* GeTe (R3m), polar rhombohedral structure, in tension along [10-10], other stresses relaxed: RPBE (remark: the same calculation in r2SCAN missed its lab check; the functionals may not fail in the same way; the crystal gives way abruptly) theoretical tensile strength, taken at the first true-stress peak 1.00 GPa